Relaxed structures from a DFT study of these cases:
- bulk wurtzite Zn0.67Mg0.33O; ordered alloy with zigzag chains of the rarer cation, stress-free
- bulk fluorite-type CoSi2; stress-free
- a shorted capacitor of wurtzite Zn0.67Mg0.33O (0001) between Si-ended CoSi2(111) electrodes; 8 cation planes thick, ordered alloy with zigzag chains of the rarer cation, fluorite-type CoSi2 strained to fit the film, single domain

They can include metastable forms, forms that only their symmetry keeps from distorting, and reference structures, such as a clean host or a free molecule. Many lattices were held, and may come from another functional. Learned potentials proposed many of the starting structures, and made any amorphous part.

A periodic stack of film and electrode (21 Co, 24 Mg, 72 O, 42 Si and 48 Zn atoms), relaxed in r2SCAN+rVV10 with its third lattice vector free:
207
Lattice="0 9.7157 0 -8.4111 4.8578 0 0.6596 2.7454 30.3638" pbc="T T T"
Zn -2.485 1.677 0.092
O -3.634 3.165 0.108
Zn -3.305 8.12 0.067
O 0.026 3.246 1.813
O -5.621 9.759 1.805
O -8.344 14.468 1.796
O -2.742 5.02 1.877
O -0.058 6.437 1.865
O -5.645 6.479 1.887
O -5.679 12.898 1.946
O -2.853 8.204 1.997
O -2.647 11.248 2.038
Zn -3.686 3.255 2.293
Zn -0.775 1.533 2.525
Mg -6.516 4.837 2.5
Mg -0.936 4.821 2.549
Zn -3.76 6.539 2.539
Zn -6.507 8.121 2.499
Zn -0.976 8.097 2.512
Zn -6.61 11.32 2.546
Mg -3.784 9.789 2.599
O -3.725 3.269 4.356
O -0.874 1.608 4.49
O -0.95 4.849 4.496
O -6.56 4.866 4.47
O -3.757 6.499 4.507
O -6.543 8.133 4.463
O -0.942 8.109 4.486
O -3.793 9.755 4.547
O -6.575 11.323 4.503
Zn -2.784 11.393 5.032
Zn -5.575 12.954 5.028
Zn 0.008 3.244 5.125
Mg -2.834 4.866 5.076
Zn -5.633 6.491 5.091
Zn -0.034 6.482 5.122
Zn -2.822 8.127 5.099
Mg 0.007 9.7 5.134
Mg -5.647 9.733 5.157
O -2.803 4.871 7.044
O -2.8 11.357 7.028
O -5.604 12.967 7.023
O -0.007 3.264 7.089
O -5.621 6.49 7.066
O -0.014 6.477 7.089
O -2.808 8.115 7.077
O -5.612 9.727 7.108
O 0.009 9.72 7.088
Zn -0.941 1.634 7.681
Zn -3.739 3.252 7.67
Mg -6.528 4.861 7.668
Mg -0.953 4.87 7.707
Zn -3.743 6.489 7.676
Zn -6.55 8.1 7.714
Zn -0.942 8.101 7.701
Mg -3.727 9.743 7.664
Zn -6.547 11.367 7.687
O -3.754 3.268 9.649
O -6.573 4.868 9.627
O -3.767 9.736 9.629
O -0.954 1.628 9.658
O -0.978 4.869 9.668
O -3.758 6.48 9.658
O -6.574 8.114 9.683
O -0.95 8.103 9.673
O -6.563 11.348 9.663
Zn -0.038 3.255 10.296
Mg -2.832 4.874 10.309
Zn -5.636 6.481 10.261
Zn -0.022 6.476 10.291
Zn -2.832 8.117 10.255
Mg -5.627 9.729 10.26
Mg -0.021 9.725 10.258
Zn -2.831 11.351 10.26
Zn -5.628 12.976 10.262
O -5.65 6.483 12.233
O -2.825 8.134 12.231
O -5.608 9.728 12.227
O 0.001 9.73 12.221
O -2.845 11.345 12.234
O -5.631 12.997 12.233
O -0.052 3.266 12.276
O -2.806 4.891 12.281
O -0.016 6.466 12.272
Zn -3.781 6.525 12.834
Zn -6.569 8.116 12.832
Zn -0.947 8.115 12.829
Zn -0.973 11.327 12.84
Zn -6.536 11.359 12.836
Mg -0.953 4.878 12.944
Mg -3.757 9.732 12.883
Zn -3.765 12.97 12.852
Mg -6.564 14.592 12.892
O -3.82 6.554 14.802
O -6.603 8.133 14.805
O -0.949 8.099 14.802
O -3.778 9.738 14.847
O -0.997 11.283 14.812
O -6.501 11.362 14.807
O -3.761 12.999 14.82
O -0.983 4.885 14.948
O -6.589 14.592 14.861
Zn -0.05 3.163 15.406
Mg -2.916 4.941 15.397
Zn 0.056 6.54 15.411
Zn -2.81 8.119 15.444
Mg -5.647 9.717 15.445
Zn -5.674 6.526 15.478
Mg -0.048 9.7 15.486
Zn -2.857 11.379 15.466
Zn -5.614 12.983 15.5
O -0.144 3.123 17.377
O -2.87 5.056 17.352
O 0.181 6.462 17.384
O -5.718 6.569 17.442
O -2.738 8.136 17.408
O -0.029 9.631 17.443
O -5.632 9.678 17.412
O -2.881 11.4 17.438
O -5.529 13.026 17.465
Mg -0.943 4.885 17.604
Mg -3.752 9.72 18.029
Mg -6.566 14.607 18.076
Zn -3.823 6.671 18.161
Zn -0.821 7.959 18.184
Zn -6.752 8.113 18.164
Zn -1.064 11.199 18.187
Zn -6.355 11.338 18.199
Zn -3.665 13.171 18.175
Si -4.582 5.595 20.278
Si -2.145 8.438 20.267
Si -5.774 9.111 20.273
Si 0.275 11.168 20.3
Si -3.398 11.871 20.31
Si -6.988 12.595 20.308
Si -0.973 4.939 20.37
Co -4.148 7.716 20.706
Co -7.749 8.404 20.844
Co -1.759 10.518 20.813
Co -5.413 11.177 20.844
Co -2.983 4.219 20.877
Co -0.567 7.049 20.853
Co -6.56 14.627 20.891
Si -2.578 6.335 21.689
Si -6.134 7 21.669
Si -3.765 9.795 21.666
Si -1.356 12.566 21.739
Si -0.169 9.132 21.757
Si -7.405 10.482 21.752
Si -4.972 13.233 21.773
Si -4.166 7.738 23.071
Si -2.965 4.283 23.21
Si -0.584 7.081 23.213
Si -7.789 8.354 23.187
Si -1.784 10.516 23.188
Si -5.432 11.166 23.202
Si -6.545 14.629 23.207
Co -6.093 6.96 23.909
Co -3.808 9.791 23.932
Co -2.582 6.434 23.954
Co -0.144 9.163 24.067
Co -7.461 10.437 24.082
Co -1.393 12.579 24.062
Co -4.946 13.194 24.096
Si -5.799 9.041 24.638
Si -7 12.549 24.746
Si -4.464 5.55 24.808
Si -2.152 8.551 24.832
Si 0.307 11.254 24.847
Si -1.113 4.99 24.854
Si -3.356 11.773 24.877
Si -5.923 6.837 26.141
Si -2.68 6.731 26.244
Si -4.089 9.584 26.23
Si -0.116 9.33 26.411
Si -7.707 10.562 26.417
Si -1.404 12.588 26.38
Si -4.87 13.113 26.457
Co -6.205 8.874 26.902
Co -7.003 12.618 26.96
Co -1.454 5.134 27.126
Co 0.547 11.55 27.141
Co -4.295 5.538 27.159
Co -2.225 8.856 27.206
Co -3.281 11.425 27.183
Si -5.6 10.944 27.676
Si -0.673 7.263 27.787
Si -6.376 14.688 27.865
Si 0.168 3.883 27.991
Si -3.052 13.569 28.017
Si -1.231 10.686 28.109
Si -4.81 7.533 28.246
O -3.436 8.309 28.811
O -5.856 10.994 29.4
O -0.396 7.431 29.528
O -3.177 12.931 29.605
O -6.211 14.191 29.59
O 0.039 4.157 29.71
O -5.645 7.601 29.765
O -0.738 10.709 29.798
Zn -7.653 10.784 30.246
Mg -5.035 12.619 30.213
Mg -7.596 16.97 30.198
Mg -2.272 7.637 30.266
Zn 0.365 9.116 30.317
Zn -4.617 9.463 30.288
Zn -4.84 15.537 30.335
